Calculated properties

1. the gas-phase dissociative electron attachment e⁻ + AlMe2(hmds) → AlMe(hmds) + CH3⁻, hmds: bis(trimethylsilyl)amido: ωB97M-V//ωB97X-D3(BJ) (remark: not checked against measurements) thermodynamic energy threshold E_thr at 0 K 3.66 eV
2. amorphous Al2O3 with 7.2 OH per nm², C atom (bonded to 3 H and C; one of 8 alike) of intact adsorbed Hf(NEt2)4, coverage 0.45 per nm²: r2SCAN+rVV10 (remark: one small patch, and a learned potential made the glass; the surface is metastable, as it has a lower form; at best metastable, as a reacted form is lower) d_C-H 1.09 angstrom, r(C-C) 1.52 angstrom, height above the topmost non-hydrogen atom of the adsorbate-free surface 1.8 angstrom
3. F_O defect in a-In-Ga-O (In/Ga = 1/1), O position (host bonds before the defect: Ga 1.82 Å, In 2.03 Å, Ga 2.11 Å): DFT (r2SCAN) (remark: a learned potential made the glass; not checked against measurements; one site in one model) Fermi level, counted upwards from the conduction band minimum, at which the ion takes two electrons and parts into a neutral O vacancy and a distant ion (charge +1) 0.54 eV
4. CH3CCHCCH2* on Al-terminated RuAl(100) precovered with 7.4 Al*/nm², periodic surface cell of 1.07 square nanometres: rev-vdW-DF2 q_ads (Bader) -2.59 e, Δφ on adsorption 0.00 eV, highest unscaled harmonic adsorbate frequency ω_max 2949 cm⁻¹
5. ordered Hf0.5Zr0.5O2 in #7, lanthanum on the zirconium site neighboring tantalum on the hafnium site, polar orthorhombic phase, Hf and Zr in alternate (001) planes, charge -1, spin 1/2, about C1 symmetry, nucleus: O with 1 Hf at 2.07 Å, 2 Zr at 2.19 to 2.20 Å and 1 Ta at 2.30 Å, 2.3 Å from the atom with the most spin: DD-PBE0 on HSE06 geometries isotropic part of the ¹⁷O hyperfine tensor 0.17 MHz, ¹⁷O anisotropic HFCC A_aniso (A∥ = A_iso + 2A_aniso) -3.25 MHz, atomic spin population (Voronoi partitioning) 0.033 electrons
6. SiO2(101) surface (α-cristobalite) bearing 4.9 OH/nm² as single silanols, reaction O-Sb(OEt)2* + H → O-Sb(OEt)(OCHMe)* + H2 (hydrogen abstraction by a radical; following O-H* + Sb(OEt)3 → O-Sb(OEt)2* + EtOH; the grafted Sb is bonded to one O of the surface), 1.63 nm² simulation cell: RPBE//r2SCAN+rVV10 (remark: not checked against measurements) ΔE_ads before reaction (negative if bound) 0.07 eV, net reaction energy including product desorption, from separated reactants to separated products -0.56 eV, E_rxn with the gaseous product still adsorbed, relative to the separated reactants -0.55 eV, energy needed to release the adsorbed product into the gas phase -0.01 eV
7. tetragonal N3Nb4 in #139, Ta solute, Δμ_i ≤ 0 and vacancy E_f ≥ 0 as the only bounds on the rich limits, no limits from other compounds: RPBE on r2SCAN geometries (remark: not checked against measurements) activation energy for interstitial diffusion at equilibrium under Nb-rich conditions, referenced to the most stable site 8.45 eV, activation energy for interstitial diffusion at equilibrium under N-rich conditions, referenced to the most stable site 9.82 eV
8. cubic CHf in #225, tensile axis ∥ [111], all other σ_ij = 0: DFT (r2SCAN) E_strain at tensile strain ε = 1% 1.7 meV atom⁻¹, E_strain at tensile strain ε = 2.5% 10.9 meV atom⁻¹, E_strain at tensile strain ε = 5% 43.3 meV atom⁻¹, E_strain at tensile strain ε = 7.5% 96.0 meV atom⁻¹, E_strain at tensile strain ε = 10% 167.8 meV atom⁻¹, E_strain at tensile strain ε = 12.5% 257.0 meV atom⁻¹
9. loss of one H atom from adsorbed Ir(CH2CHCH2)3 to the Ir(111) surface, leaving Ir(CH2CHCH2)2(CH2CCH2)* and H*, at a CH3C precoverage of 5.0 per nm², periodic surface cell of 1.61 square nanometres: r2SCAN+rVV10//rev-vdW-DF2 (remark: the same calculation in rev-vdW-DF2 missed its lab check on clean surfaces' barriers; the barrier may be too low, as DFT didn't follow the whole path; any barrier to entering the layer is left out) E_TS − E(gas-phase reactant) -0.64 eV
10. breaking of the Hf-N bond of the N-rich Hf nitride cluster model Hf(NH2)3-NHHf(NH2)3 by H3PO4 in water, pathway with the entering group first bound to the metal, at 1 M etchant with 3 more explicit waters: PBE0-D3(BJ)/SMD//B3LYP-D4 (remark: this method missed its lab check; the metal has fewer neighbors than in many solids, so may react far more easily than its film; the metal may hold too few waters; ωB97M-V's barriers on metals are below measured ones; forms with a further bridge, which can be much lower, were left out) largest free energy barrier at 25 °C measured from the reactants or any preceding on- or off-pathway minimum 71.0 kJ mol⁻¹, decadic logarithm of the Eyring–Polanyi rate per bond in s⁻¹ at 25 °C with etchant at 1 mol dm⁻³ 0.4
11. gas-phase dissociative ionization e⁻ + Ni(allyl)(hfac) → Ni(allyl)⁺ + hfac + 2 e⁻, hfac: hexafluoroacetylacetonato: B2GP-PLYP-D3(BJ)//ωB97X-D3(BJ) (remark: not checked against measurements) thermodynamic energy threshold E_thr at 0 K 11.39 eV
12. non-crystalline SiO2 with 1 mol of OH per 6 mol of Si (simulation cell Si36O75H6), reaction Si-OH + CH3OH → Si-OCH3 + H2O of one molecule with one Si-OH bond, attack on the Si of one SiO4 unit, at a 1.62 Å bond selected for a low-lying product, leaving O attached to 1 H and 1 Si at an angle of 115°: r2SCAN+rVV10 (remark: the glass is a bond-switching model) ZPE correction to the energy of the unreacted molecule next to the bond (relative to the free gas and bare glass) 0.10 eV, zero-point energy correction to the transition-state energy relative to the free gas and the empty glass 0.00 eV, ZPVE correction to the reaction energy (free molecule and guest-free glass as reactants, by-product released to the gas phase) -0.05 eV
13. beta-N4Si3, boron on the silicon site neighboring carbon on the silicon site, total magnetization (μB): 1 for q = -2, 0 for q = -3: DD-r2SCAN + one-dimensional multiphonon theory with HSE06 coupling (remark: the pair isn't bound at some charges; one vibration describes it poorly; the repulsion is overstated; such values missed their lab check badly, and real capture can be far faster) electron capture cross-section σ_n at 300 K via direct multiphonon emission, defect charge q = -2 before capture 1.4e-21 cm²
14. HfAl2O5 (amorphous), reaction Al-O + H2 → Al-H + H-O of one molecule with one Al-O bond, post-reaction structure, one 1.8 Å bond selected for a low transition state, 4 O on the attacked Al, 3 Al on the leaving O, angles to that bond at O of 120° and 131°: r2SCAN+rVV10 (remark: a learned potential made the glass; other bonds change too) Bader charge on the attacked Al atom 2.47 e, Bader charge of the leaving oxygen -1.54 e, Bader effective charge of the attacking H atom from the molecule -0.67 e, AIM charge on the hydrogen atom being transferred 0.57 e
15. amorphous InGaZnO4 surface model (OH coverage = 6.9 nm⁻²), band of the Zn-O stretch of O bonded to two Ga and two Zn (mixed with the Zn-C stretch of CH2 bonded to C and Zn; one mode per cell) at the reacting site before the step O-H* + O-ZnEt* → (O)2Zn* + C2H6 (earlier: ZnEt2 binds at O-H and loses Et as C2H6), slab model with a cell area of 1.2 nm²: DFT-PBEsol (remark: not checked against measurements; one small patch, and a learned potential made the glass) I_IR per cell (E ⊥ surface) 1.8 km/mol
16. bare Ni(111) surface, ordered monolayer of the alkyne C14H26 (R-C≡CH → RCC* + ½ H2, R = dodecyl), grafting density 4.81 molecules/nm², 1 per simulation cell: optB88-vdW on rev-vdW-DF2 geometries (remark: not checked against measurements; noisy by about 0.05 eV) bare-substrate work function 5.39 eV